Computed values

According to DFT (PBEsol), substitutional nitrogen on the sulfur site in SrCu2S2 (space group #139) (sublattice concentration 1/10) has a substitution energy of 3.25 eV.